Simulation summary

compound; symmetry; system; functional; remark; result
tetragonal ordered Hg0.2Zn0.8Te; I-4m2; -; LDA; -; hole effective mass (harmonic mean over directions) 0.097 m0
trigonal ZnCaFr2I6; P-3m1; -; PBEsol; doubtful; electron band mass 0.44 m0
H4GeNCl3; R3; at 0.5 GPa; LDA; -; lowest ω_opt(Γ) (< 0 if imaginary) 61.63 cm-1
B2PAs; I-42d; -4.5% uniaxial strain along [110]; PBEsol; doubtful; static relative permittivity 9.9